Relaxed structures from a DFT study of C on Sb's site at the Sb core of the 30° Shockley partial in GaSb (F-43m)

They can include metastable forms and reference structures, such as a clean host or a free molecule. Learned potentials proposed many of the starting structures, and made any amorphous part.

The defect in the dipole's cell (CGa288Sb287, charge +1), relaxed in r2SCAN:
576
Lattice="23.1983 -21.2788 1.0439 21.9976 21.2788 -0.9209 0 0 17.3492" pbc="T T T"
Sb 13.519 10.177 -0.391
Ga 16.041 11.049 -0.254
Ga 31.074 11.079 -0.32
Sb 18.59 6.626 -0.203
Sb 26.125 6.627 -0.17
Ga 21.101 7.504 -0.17
Ga 28.62 7.511 -0.227
Sb 21.079 10.162 -0.184
Sb 28.591 10.166 -0.234
Ga 23.586 11.044 -0.181
Sb 16.072 13.716 -0.224
Ga 18.593 14.594 -0.154
Ga 26.092 14.59 -0.178
Ga 18.649 3.971 -0.132
Ga 26.195 3.971 -0.108
Sb 23.593 13.701 -0.144
Sb 26.11 17.241 -0.09
Sb 18.665 17.255 -0.061
Ga 21.188 18.153 -0.041
Sb 13.964 -0.522 0.106
Ga 23.814 0.427 0.05
Ga 14.038 -3.164 0.32
Ga 29.067 -3.098 0.266
Sb 31.695 -7.508 0.436
Sb 11.602 -4.153 0.44
Sb 34.229 -3.88 0.435
Ga 11.59 -6.774 0.461
Ga 34.212 -6.568 0.536
Sb 9.078 -7.568 0.634
Ga 6.585 -3.123 0.762
Sb 6.715 -0.458 0.802
Ga 36.776 -3.039 0.927
Ga 4.274 0.476 0.988
Sb 44.617 -0.459 1.172
Ga 42.137 0.445 1.247
Sb 4.597 3.112 1.297
Ga 7.177 3.922 1.345
Sb 36.942 -0.392 1.413
Sb 7.201 6.602 1.468
Sb 10.367 -0.657 1.569
Ga 37.319 4.063 1.622
Sb 37.354 6.704 1.661
Ga 9.72 7.493 1.697
Sb 12.36 3.04 1.822
Sb 34.835 3.219 1.828
Ga 32.361 7.574 1.797
Sb 32.339 10.215 1.821
Ga 12.257 11.089 1.752
Sb 14.809 6.632 1.861
Sb 29.885 6.641 1.932
Sb 17.309 10.174 1.93
Ga 27.339 11.046 1.943
Ga 14.855 3.97 1.952
Ga 29.946 3.983 2.004
Sb 22.364 6.622 2.009
Ga 17.322 7.512 1.953
Ga 24.866 7.504 1.999
Sb 24.84 10.161 1.985
Ga 19.823 11.051 1.982
Sb 19.842 13.713 2.02
Sb 27.337 13.699 1.973
Ga 22.353 14.597 2.035
Sb 32.523 -0.436 2.132
Sb 19.924 3.086 2.062
Sb 27.459 3.089 2.064
Ga 22.429 3.965 2.074
Sb 22.407 17.257 2.129
Ga 24.913 18.153 2.101
Sb 25.122 -0.456 2.209
Ga 12.698 0.412 2.195
Ga 20.052 0.433 2.229
Ga 27.617 0.433 2.168
Ga 22.778 -17.27 2.343
Sb 17.554 -0.454 2.259
Sb 20.272 -18.166 2.383
Sb 22.842 -14.613 2.433
Ga 25.356 -13.733 2.441
Ga 22.832 -6.644 2.442
Sb 22.766 -3.987 2.37
Ga 17.746 -3.105 2.393
Ga 25.271 -3.11 2.374
Ga 17.852 -13.705 2.497
Sb 17.854 -11.055 2.523
Sb 25.376 -11.072 2.476
Ga 20.354 -10.177 2.476
Ga 27.894 -10.197 2.521
Sb 20.329 -7.522 2.458
Sb 27.882 -7.534 2.496
Ga 15.313 -6.663 2.538
Sb 15.273 -4.016 2.491
Sb 30.354 -3.981 2.479
Ga 10.336 -3.182 2.53
Ga 32.864 -3.055 2.532
Ga 30.397 -6.643 2.578
Sb 32.943 -11.104 2.689
Ga 12.84 -10.181 2.65
Sb 12.815 -7.532 2.666
Sb 35.479 -7.507 2.739
Ga 34.814 0.706 2.667
Ga 7.831 -6.689 2.816
Sb 7.853 -4.047 2.863
Ga 8.157 0.421 2.854
Ga 38.01 -6.659 2.978
Sb 38.069 -3.994 3.07
Ga 40.617 -3.127 3.159
Sb 3.107 -0.459 3.179
Ga 0.624 0.449 3.268
Sb 40.898 -0.471 3.4
Ga 38.427 0.399 3.513
Sb 8.462 3.027 3.522
Sb 38.542 3.094 3.737
Ga 36.108 7.579 3.846
Ga 11.014 3.87 3.924
Sb 10.999 6.564 3.895
Sb 13.517 10.176 3.95
Ga 33.628 4.174 3.988
Sb 33.589 6.783 3.979
Ga 13.515 7.495 4.004
Ga 31.091 11.066 4.015
Sb 18.591 6.627 4.139
Ga 28.63 7.52 4.107
Sb 28.595 10.173 4.101
Ga 16.038 11.057 4.086
Sb 16.061 13.726 4.12
Sb 16.139 3.088 4.16
Sb 31.208 3.094 4.158
Ga 18.653 3.967 4.215
Ga 26.196 3.968 4.228
Sb 26.134 6.626 4.165
Ga 21.101 7.505 4.171
Sb 21.083 10.165 4.153
Ga 23.59 11.049 4.157
Sb 23.606 13.71 4.192
Ga 18.584 14.596 4.191
Ga 26.111 14.599 4.159
Sb 26.171 17.259 4.237
Ga 31.276 0.41 4.311
Sb 23.702 3.085 4.254
Sb 18.644 17.258 4.293
Ga 21.163 18.152 4.308
Sb 21.366 -0.452 4.386
Sb 28.802 -0.455 4.393
Ga 16.238 0.438 4.403
Ga 23.858 0.43 4.368
Sb 24.018 -18.164 4.506
Ga 26.543 -17.272 4.515
Ga 21.503 -3.106 4.53
Sb 13.727 -0.479 4.512
Ga 19.027 -17.27 4.567
Sb 19.088 -14.611 4.65
Sb 26.61 -14.614 4.613
Ga 21.59 -13.725 4.609
Sb 21.603 -11.066 4.644
Ga 24.112 -10.187 4.64
Sb 24.09 -7.528 4.622
Ga 26.603 -6.656 4.649
Ga 19.072 -6.644 4.627
Sb 19.011 -3.989 4.562
Sb 26.542 -3.997 4.568
Ga 13.992 -3.123 4.638
Ga 29.051 -3.103 4.61
Ga 29.141 -13.752 4.668
Sb 29.168 -11.08 4.7
Ga 16.605 -10.18 4.705
Sb 16.579 -7.533 4.694
Sb 14.11 -11.063 4.787
Ga 31.688 -10.183 4.829
Sb 31.702 -7.504 4.772
Ga 11.53 -6.604 4.823
Sb 11.487 -3.926 4.814
Sb 34.251 -3.881 4.769
Ga 34.223 -6.569 4.869
Sb 9.068 -7.564 4.968
Ga 6.685 -3.135 5.084
Sb 6.981 -0.474 5.142
Ga 36.821 -3.081 5.244
Ga 34.902 0.702 5.183
Ga 4.47 0.441 5.306
Sb 44.539 -0.458 5.537
Ga 42.055 0.448 5.63
Sb 4.615 3.1 5.625
Sb 37.191 -0.462 5.698
Ga 7.161 3.961 5.68
Sb 7.204 6.629 5.8
Ga 37.344 4.075 5.919
Sb 37.36 6.716 5.998
Ga 9.732 7.49 6.025
Sb 34.876 3.203 6.079
Ga 12.258 11.095 6.091
Sb 12.322 3.024 6.199
Sb 14.795 6.616 6.206
Ga 32.352 7.582 6.182
Sb 32.336 10.219 6.181
Ga 14.843 3.949 6.299
Ga 29.935 3.986 6.305
Sb 22.369 6.623 6.346
Sb 29.876 6.643 6.273
Ga 17.314 7.503 6.291
Ga 24.87 7.502 6.333
Sb 17.306 10.167 6.265
Sb 24.838 10.158 6.322
Ga 19.822 11.045 6.318
Ga 27.336 11.036 6.282
Sb 27.327 13.687 6.319
Sb 32.746 -0.38 6.413
Sb 19.935 3.089 6.402
Sb 27.449 3.088 6.406
Ga 22.436 3.966 6.413
Sb 19.846 13.707 6.354
Ga 22.357 14.595 6.367
Ga 24.932 18.157 6.422
Sb 17.607 -0.452 6.543
Ga 20.093 0.436 6.53
Sb 22.423 17.255 6.453
Sb 25.077 -0.46 6.577
Ga 27.561 0.432 6.55
Sb 20.259 -18.165 6.724
Ga 22.768 -17.269 6.683
Sb 22.759 -3.988 6.716
Ga 17.74 -3.105 6.716
Ga 25.264 -3.114 6.718
Sb 22.839 -14.611 6.771
Ga 17.858 -13.701 6.833
Ga 25.352 -13.724 6.779
Sb 25.378 -11.064 6.812
Ga 20.354 -10.175 6.818
Sb 20.322 -7.519 6.805
Sb 27.894 -7.526 6.83
Ga 22.826 -6.646 6.786
Sb 15.258 -4.002 6.799
Sb 30.378 -3.96 6.81
Ga 12.567 0.418 6.765
Sb 17.853 -11.051 6.869
Ga 27.899 -10.192 6.857
Sb 12.821 -7.553 6.942
Ga 15.311 -6.655 6.86
Ga 30.412 -6.628 6.912
Ga 32.894 -3.018 6.853
Sb 32.948 -11.106 7.023
Ga 12.842 -10.196 6.957
Sb 35.475 -7.503 7.082
Ga 10.312 -3.249 7.13
Ga 7.821 -6.716 7.164
Sb 7.821 -4.078 7.249
Ga 38.005 -6.652 7.331
Sb 38.052 -3.985 7.44
Ga 40.595 -3.114 7.514
Sb 3.14 -0.453 7.457
Ga 7.945 0.475 7.465
Ga 0.66 0.452 7.552
Sb 10.293 -0.663 7.738
Sb 40.791 -0.449 7.799
Ga 38.296 0.485 7.949
Sb 8.403 3.082 7.884
Sb 38.517 3.148 8.086
Sb 10.986 6.572 8.241
Ga 36.103 7.594 8.188
Ga 10.984 3.883 8.293
Ga 33.643 4.017 8.3
Sb 33.623 6.676 8.307
Ga 13.507 7.496 8.346
Sb 13.516 10.176 8.287
Sb 28.589 10.16 8.442
Ga 16.041 11.05 8.424
Ga 31.072 11.075 8.357
Sb 16.156 3.083 8.504
Sb 31.175 3.124 8.484
Sb 18.596 6.634 8.476
Sb 26.122 6.624 8.507
Ga 21.106 7.508 8.508
Ga 28.619 7.507 8.45
Sb 21.082 10.166 8.492
Ga 23.588 11.046 8.496
Sb 16.073 13.717 8.453
Sb 23.594 13.705 8.533
Ga 18.596 14.596 8.524
Ga 26.094 14.59 8.501
Ga 31.403 0.478 8.555
Sb 23.695 3.082 8.597
Ga 18.656 3.978 8.551
Ga 26.192 3.968 8.569
Sb 26.13 17.246 8.582
Sb 18.671 17.257 8.617
Ga 21.197 18.154 8.64
Sb 28.907 -0.446 8.687
Ga 16.445 0.442 8.735
Ga 23.802 0.425 8.728
Sb 24.024 -18.164 8.834
Ga 26.546 -17.272 8.842
Sb 14.002 -0.476 8.844
Sb 21.303 -0.451 8.751
Ga 19.028 -17.269 8.915
Sb 26.613 -14.614 8.942
Sb 18.984 -3.981 8.905
Sb 26.555 -3.992 8.903
Ga 21.481 -3.105 8.87
Ga 29.066 -3.098 8.94
Sb 19.087 -14.61 8.99
Ga 21.592 -13.728 8.95
Ga 29.141 -13.747 9.009
Sb 21.609 -11.068 8.981
Sb 29.167 -11.078 9.039
Ga 16.587 -10.172 9.044
Ga 24.118 -10.188 8.98
Sb 16.551 -7.519 9.038
Sb 24.1 -7.528 8.958
Ga 26.614 -6.654 8.985
Ga 19.05 -6.638 8.97
Ga 14.031 -3.138 8.985
Sb 14.081 -11.028 9.142
Sb 31.697 -7.51 9.111
Sb 34.23 -3.881 9.11
Ga 31.69 -10.192 9.167
Ga 11.61 -6.807 9.177
Ga 34.214 -6.569 9.212
Sb 11.62 -4.197 9.19
Sb 9.079 -7.574 9.309
Ga 6.62 -3.131 9.441
Ga 36.776 -3.039 9.602
Sb 6.668 -0.455 9.586
Ga 4.235 0.472 9.711
Sb 44.641 -0.459 9.861
Ga 42.154 0.442 9.928
Sb 4.577 3.114 9.974
Ga 7.13 3.979 10.046
Sb 36.944 -0.392 10.084
Sb 7.187 6.639 10.156
Ga 37.32 4.063 10.294
Sb 37.355 6.704 10.333
Ga 9.724 7.481 10.379
Ga 12.256 11.086 10.431
Sb 12.346 3.021 10.532
Sb 34.835 3.221 10.501
Sb 14.802 6.626 10.54
Ga 32.36 7.58 10.476
Sb 32.338 10.222 10.503
Ga 14.842 3.964 10.63
Sb 29.885 6.643 10.61
Ga 17.317 7.509 10.629
Sb 17.307 10.172 10.607
Ga 27.338 11.043 10.619
Sb 10.37 -0.671 10.652
Sb 19.92 3.086 10.746
Sb 27.46 3.09 10.74
Ga 29.946 3.985 10.68
Sb 22.362 6.622 10.687
Ga 24.865 7.503 10.677
Sb 24.838 10.159 10.662
Ga 19.822 11.051 10.658
Sb 19.845 13.713 10.698
Sb 27.335 13.694 10.651
Ga 22.357 14.598 10.714
Sb 32.522 -0.437 10.804
Ga 27.617 0.434 10.841
Ga 22.425 3.964 10.754
Sb 22.421 17.259 10.806
Ga 24.933 18.156 10.784
Sb 25.122 -0.456 10.882
Ga 20.049 0.433 10.929
Ga 22.784 -17.273 11.023
Sb 22.764 -3.987 11.044
Ga 25.27 -3.112 11.048
Sb 17.549 -0.448 10.992
Ga 12.74 0.412 10.996
Sb 20.278 -18.168 11.059
Sb 22.847 -14.616 11.109
Ga 25.362 -13.737 11.121
Ga 20.354 -10.177 11.149
Sb 20.327 -7.521 11.13
Ga 22.831 -6.645 11.115
Ga 17.729 -3.099 11.076
Ga 17.852 -13.704 11.171
Sb 17.853 -11.053 11.197
Sb 25.379 -11.076 11.152
Ga 27.898 -10.206 11.203
Sb 27.884 -7.54 11.172
Ga 15.297 -6.639 11.22
Sb 15.244 -3.987 11.179
Sb 30.354 -3.983 11.152
Ga 32.864 -3.055 11.205
Ga 30.397 -6.645 11.252
Ga 10.361 -3.242 11.322
Ga 34.814 0.707 11.337
Sb 32.945 -11.112 11.366
Ga 12.836 -10.167 11.352
Sb 12.804 -7.515 11.403
Sb 35.478 -7.509 11.416
Ga 7.829 -6.702 11.494
Sb 7.859 -4.065 11.554
Ga 38.01 -6.66 11.654
Sb 38.069 -3.995 11.745
Ga 8.127 0.428 11.659
Ga 40.617 -3.129 11.834
Sb 3.13 -0.459 11.919
Ga 0.639 0.446 11.974
Sb 40.898 -0.472 12.073
Ga 38.428 0.398 12.184
Sb 8.428 3.045 12.195
Sb 38.544 3.091 12.409
Ga 36.111 7.571 12.522
Ga 10.987 3.834 12.644
Sb 10.991 6.538 12.581
Sb 13.512 10.162 12.628
Ga 33.629 4.174 12.661
Sb 33.59 6.782 12.654
Ga 13.501 7.477 12.686
Ga 31.094 11.085 12.697
Sb 16.113 3.069 12.843
Sb 31.209 3.093 12.832
Sb 18.581 6.618 12.815
Sb 26.138 6.631 12.841
Ga 21.094 7.501 12.848
Ga 28.633 7.529 12.784
Sb 21.081 10.162 12.829
Sb 28.6 10.184 12.779
Ga 16.031 11.048 12.764
Ga 23.59 11.05 12.834
Sb 16.058 13.719 12.796
Ga 26.118 14.603 12.84
Sb 23.706 3.087 12.929
Ga 18.632 3.958 12.895
Ga 26.199 3.972 12.904
Sb 23.612 13.71 12.87
Ga 18.581 14.591 12.867
Sb 26.189 17.26 12.918
Ga 23.869 0.432 13.045
Ga 31.277 0.41 12.983
Sb 18.643 17.253 12.966
Ga 21.163 18.148 12.981
Sb 21.381 -0.452 13.067
Sb 28.804 -0.456 13.065
Ga 16.167 0.421 13.136
Sb 24.023 -18.166 13.19
Ga 19.029 -17.271 13.241
Ga 26.55 -17.277 13.208
Sb 19.009 -3.991 13.235
Sb 26.543 -3.999 13.241
Ga 21.501 -3.107 13.204
Sb 19.09 -14.612 13.322
Sb 26.613 -14.618 13.297
Ga 21.592 -13.726 13.283
Sb 21.605 -11.067 13.316
Ga 24.114 -10.189 13.315
Sb 24.092 -7.53 13.295
Ga 26.604 -6.658 13.323
Ga 19.073 -6.644 13.301
Ga 13.954 -3.072 13.322
Ga 29.051 -3.103 13.284
Ga 29.145 -13.76 13.378
Sb 29.169 -11.086 13.389
Ga 16.605 -10.174 13.377
Sb 16.577 -7.525 13.364
Sb 31.701 -7.506 13.445
Sb 34.249 -3.882 13.442
Sb 13.622 -0.44 13.379
Sb 14.116 -11.072 13.468
Ga 31.688 -10.185 13.504
Ga 34.221 -6.57 13.544
Ga 11.514 -6.516 13.563
Sb 9.075 -7.541 13.656
Sb 11.444 -3.817 13.666
Ga 6.708 -3.133 13.777
Ga 36.819 -3.082 13.918
Sb 7.09 -0.496 13.945
Ga 34.901 0.7 13.853
Ga 4.554 0.429 14.049
Sb 44.524 -0.461 14.219
Ga 42.043 0.449 14.307
Sb 4.635 3.094 14.314
Sb 37.189 -0.463 14.369
Ga 7.197 3.903 14.416
Sb 7.216 6.588 14.503
Ga 37.346 4.067 14.591
Sb 37.365 6.706 14.669
Ga 9.729 7.492 14.701
Sb 34.876 3.2 14.752
Ga 12.256 11.093 14.765
Sb 12.212 2.841 14.914
Sb 14.753 6.544 14.881
Sb 29.878 6.645 14.947
Ga 32.353 7.583 14.856
Sb 17.289 10.137 14.939
Sb 32.338 10.22 14.856
Ga 14.749 3.845 14.975
Ga 29.937 3.987 14.979
Sb 22.375 6.63 15.019
Ga 17.277 7.461 14.965
Ga 24.878 7.516 15.007
Sb 24.854 10.176 14.997
Ga 19.807 11.027 14.992
Ga 27.355 11.073 14.958
Sb 19.839 13.693 15.028
Sb 27.367 13.734 14.997
Ga 22.35 14.586 15.041
Sb 32.746 -0.38 15.086
Sb 19.936 3.089 15.073
Sb 27.453 3.089 15.08
Ga 22.438 3.972 15.086
Sb 22.417 17.247 15.125
Ga 24.926 18.149 15.093
Sb 17.621 -0.462 15.213
Ga 20.103 0.437 15.205
Ga 27.569 0.432 15.225
Sb 25.088 -0.459 15.251
Sb 20.258 -18.164 15.4
Ga 22.768 -17.268 15.362
Sb 22.837 -14.611 15.448
Sb 22.763 -3.99 15.387
Ga 17.735 -3.114 15.392
Ga 25.266 -3.113 15.39
Ga 17.859 -13.702 15.503
Ga 25.351 -13.725 15.459
Sb 17.857 -11.052 15.538
Sb 25.378 -11.065 15.488
Ga 20.356 -10.176 15.491
Ga 27.898 -10.19 15.538
Sb 20.326 -7.522 15.475
Sb 27.892 -7.525 15.506
Ga 15.316 -6.648 15.533
Ga 22.829 -6.647 15.458
Sb 15.252 -3.999 15.462
Sb 30.378 -3.96 15.483
Ga 32.894 -3.018 15.527
Ga 12.844 -10.201 15.631
Sb 12.83 -7.558 15.615
Ga 30.411 -6.628 15.585
Sb 32.945 -11.106 15.697
Ga 12.001 0.172 15.749
Sb 35.473 -7.505 15.755
Ga 7.868 -6.628 15.847
Ga 38.002 -6.653 16.004
Sb 7.9 -3.971 15.956
Ga 10.278 -2.705 16.004
Sb 38.048 -3.987 16.113
Sb 3.125 -0.46 16.128
Ga 40.591 -3.115 16.185
Ga 8.501 0.198 16.215
Ga 0.65 0.456 16.224
Sb 40.777 -0.45 16.471
C 10.287 -0.713 16.568
Ga 38.285 0.485 16.623
Sb 8.486 2.936 16.577
Sb 38.514 3.146 16.762
Sb 10.993 6.597 16.914
Ga 36.107 7.58 16.857
Ga 10.974 3.926 16.95
Ga 33.644 4.013 16.974
Sb 33.625 6.671 16.979
Ga 13.511 7.499 17.015
Ga 31.406 0.477 17.23
Sb 16.143 3.076 17.167
Sb 31.176 3.122 17.158
Sb 23.7 3.083 17.268
Sb 21.32 -0.453 17.417
Sb 28.91 -0.446 17.364
Ga 16.404 0.441 17.36
Sb 24.027 -18.162 17.511
Ga 26.554 -17.276 17.52
Ga 21.489 -3.106 17.541
Ga 19.023 -17.267 17.588
Sb 26.615 -14.617 17.618
Ga 21.588 -13.726 17.624
Sb 24.1 -7.526 17.632
Ga 19.059 -6.643 17.642
Sb 18.994 -3.988 17.572
Sb 26.555 -3.989 17.577
Sb 19.084 -14.609 17.664
Ga 29.146 -13.756 17.689
Sb 21.608 -11.066 17.655
Sb 29.167 -11.084 17.716
Ga 16.593 -10.179 17.714
Ga 24.116 -10.186 17.654
Sb 16.562 -7.527 17.703
Ga 26.613 -6.65 17.658
Sb 14.09 -11.046 17.804
Ga 31.687 -10.188 17.839
